Formula  Symmetry  Case  Functional  Remark  Result
tetragonal BiNbTi2  P4_2/mmc  -  r2SCAN  -  D_calc 8.74 g/cc; E_coh per atom 4.63 eV per atom; total DOS at the Fermi energy 0.75 per eV per atom
tetragonal ordered W0.625Mo0.375  P4/mmm  -  phonons alone in r²SCAN, at 300 K  -  mean free path of conduction electrons at room temperature with the r2SCAN meta-GGA 16.1 nm
double perovskite MoFeSr2O6  I4/m  -  r²SCAN+U  -  ΔEf -2.55 eV per atom
cubic PdAsSe (100) surface  P2_13  -  PBEsol  -  surface formation energy 0.56 J m-2
orthorhombic VTaB3 (010) surface  Cmcm  -  r2SCAN  -  workfunction 4.50 eV
triclinic KSbSe2  P-1  -  HSE06, with r²SCAN's spin-orbit correction  -  calculated photodiode Eg 2.05 eV
tetragonal BeZn3Se4  I-42m  -  evGW0  -  calculated energy gap 3.55 eV
Sr8P5I  I-4  (211) surface  r²SCAN+rVV10  may be polar  surface formation energy 0.79 J m-2
Ta2W5  R-3m  -  r2SCAN  -  net magnetization 0.00 Bohr magnetons per atom
Mg5Se4S  Immm  -  a photodiode's simulation (drift-diffusion, with HSE06's gap and AMSET on r²SCAN's bands)  -  photodiode 3 dB bandwidth 1.99 GHz; η × f_3dB 0.13 GHz; saturation photocurrent density 476.4 A/cm²; QE (λ = 355 nm) 7 %
monoclinic ZnNa2SiO4 (011) surface  Pc  -  r²SCAN+rVV10  may be polar  surface formation energy 0.95 J m-2
KZn4P3  R-3m  -  r2SCAN  -  high-frequency dielectric constant ε∞ (r2SCAN) 9.09